First-principles data

Crystal, Space group, System, Functional, Remark, Formation enthalpy [eV]
Al₆Sr₅, "P6̄m2, no. 187", "neutral Sr-site vacancy (16-fold site), Al-rich case, periodic cell with 33 atoms", DFT (LDA), doubtful: it includes the strain energy of another functional's geometry, 1.34
Hg₂Se₅Zn₃, "Cm, no. 8", "neutral Zn antisite on the Hg site (site 2 of 2), 30-atom host supercell, chemical potentials taken from the elemental phases", SG4, doubtful: it includes the strain energy of another functional's geometry, -0.87
Hg₄Se₂Te₃Zn, "Imm2, no. 44", "neutral Te-site vacancy (site 1 of 3), 30-atom host supercell, chemical potentials taken from the elemental phases", DFT (r2SCAN), doubtful: it includes the strain energy of another functional's geometry, 1.71
As₂CdCuLa, "P3m1, no. 156", "neutral La-site vacancy, 45-atom host supercell, chemical potentials taken from the elemental phases", hybrid DFT (HSE06), doubtful: it includes the strain energy of another functional's geometry, 6.37
Al₃As₂GaN₂, "P3m1, no. 156", "neutral As-site vacancy (next to 4 Al), 32-atom host supercell, chemical potentials taken from the elemental phases", mBEEF, doubtful: it includes the strain energy of another functional's geometry, 2.04
Cd₄SeTe₃, "Pm, no. 6", "neutral Cd antisite on the Te site (site 3 of 6), 32-atom host supercell, chemical potentials taken from the elemental phases", hybrid DFT (HSE06), doubtful: it includes the strain energy of another functional's geometry, 3.46
CPdTa₂, "R3̄m, no. 166", "neutral N in an interstitial position, 28-atom host supercell, chemical potentials taken from the elemental phases", PET-OMat-S (machine-learned potential), -, -0.04
GaAlSb2, R3m, "neutral Al vacancy (site 2 of 2), 32-atom cell, from the pure elements", hybrid DFT (HSE06), doubtful: it includes the strain energy of another functional's geometry, 3.19
YRh2As2, P4/nmm, "neutral Rh interstitial, 30-atom cell, from the pure elements", r2SCAN-L, doubtful: it includes the strain energy of another functional's geometry, 1.91
Tl3BO3, P63/m, "neutral Tl vacancy, 28-atom cell, from the pure elements", DFT (r2SCAN), -, 1.71
HfPt₇, "C2/m, no. 12", "neutral Hf-site vacancy, Pt-rich case, periodic cell with 32 atoms", hybrid DFT (HSE06), doubtful: it includes the strain energy of another functional's geometry, 0.50
CaIn6Ga, P4/mmm, "neutral Ca-on-Ga antisite, 32-atom cell, from the pure elements", hybrid DFT (HSE06), doubtful: it includes the strain energy of another functional's geometry, -1.24
AgCu4Zn8, C2/m, "neutral H interstitial, 26-atom cell, from the pure elements", DFT (r2SCAN), -, 0.81
Cd₂Mg₂S₃Se, "Cm, no. 8", "neutral Mg-site vacancy (next to 4 S), 32-atom host supercell, chemical potentials taken from the elemental phases", hybrid DFT (HSE06), doubtful: it includes the strain energy of another functional's geometry, 6.40
S₈Zr₅, "C2/m, no. 12", "neutral Zr-site vacancy (site 3 of 3), Zr-rich case, periodic cell with 26 atoms", WC, doubtful: it includes the strain energy of another functional's geometry, 3.84
Ca2Y3S6, C2/m, "neutral Xe interstitial, 33-atom cell, from the pure elements", DFT (r2SCAN), -, 3.94
CaN₄Sr₂W, "Pmn2₁, no. 31", "neutral N-site vacancy (site 1 of 3), 32-atom host supercell, chemical potentials taken from the elemental phases", SevenNet-l3i5 (machine-learned potential), -, 3.13
Al₂Ga₂P₃Sb, "C2, no. 5", "neutral P antisite on the Al site, 32-atom host supercell, chemical potentials taken from the elemental phases", DFT (LDA), doubtful: it includes the strain energy of another functional's geometry, 2.52
Cu₂Li₂O₆Te, "C2/m, no. 12", "neutral Cu-site vacancy, 33-atom host supercell, chemical potentials taken from the elemental phases", MACE-MPA-0 (machine-learned potential), -, 1.25
NiO₆SrTe, "P312, no. 149", "neutral Sr self-interstitial, 27-atom host supercell, chemical potentials taken from the elemental phases", DFT-PBEsol, -, -2.27
HfK₂Li₂Se₄, "C2/m, no. 12", "neutral Se-site vacancy (3-fold site), 27-atom host supercell, chemical potentials taken from the elemental phases", mBEEF, doubtful: it includes the strain energy of another functional's geometry, 3.91
As₃Ga₂In, "P4̄m2, no. 115", "neutral Ga self-interstitial, 24-atom host supercell, chemical potentials taken from the elemental phases", PET-OMat-S (machine-learned potential), -, 1.83
Br₂CsFSn, "P1̄, no. 2", "neutral Br-site vacancy (site 1 of 2), 30-atom host supercell, chemical potentials taken from the elemental phases", hybrid DFT (HSE06), -, 2.87
MoPd₅, "Cmmm, no. 65", "neutral Pd-site vacancy (site 2 of 3), Mo-rich case, periodic cell with 36 atoms", DFT-PBEsol, -, 1.71
AlCTi₂, "R3̄m, no. 166", "neutral Al-site vacancy, 28-atom host supercell, chemical potentials taken from the elemental phases", DFT (r2SCAN), -, 2.33
Mo₃S₄Te₄W, "Cm, no. 8", "neutral S-site vacancy (site 2 of 4), 24-atom host supercell, chemical potentials taken from the elemental phases", rVV10, -, 3.43
Zr2Ru3PdSi3, Amm2, "neutral Ru vacancy (site 2 of 2), 36-atom cell, from the pure elements", hybrid DFT (HSE06), doubtful: it includes the strain energy of another functional's geometry, 1.79
CdO₄Zn₃, "P2₁, no. 4", "neutral O-site vacancy (site 3 of 4), 32-atom host supercell, chemical potentials taken from the elemental phases", SevenNet-0 (machine-learned potential), -, 3.13
AgMo₆Pt, "Pm3̄, no. 200", "neutral Ag antisite on the Pt site, 32-atom host supercell, chemical potentials taken from the elemental phases", PET-OMat-S (machine-learned potential), -, 2.27
Au₅Ca₄Si₃, "Cm, no. 8", "neutral Ca-site vacancy (next to 6 Au, 4 Ca and 6 Si), 36-atom host supercell, chemical potentials taken from the elemental phases", hybrid DFT (HSE06), doubtful: it includes the strain energy of another functional's geometry, 2.76
Ga₅HfIr₆, "Immm, no. 71", "neutral H in an interstitial position, 24-atom host supercell, chemical potentials taken from the elemental phases", hybrid DFT (HSE06), doubtful: it includes the strain energy of another functional's geometry, 0.78
AlCdCuS₃, "Cm, no. 8", "neutral Al antisite on the Cu site, 36-atom host supercell, chemical potentials taken from the elemental phases", optPBE-vdW, doubtful: it includes the strain energy of another functional's geometry, 2.03